Calculated properties

* Ir2 Sn1 Zr1 [P6₃/mmc, No. 194]: DFT-r2SCAN g(EF) 0.61 per eV per atom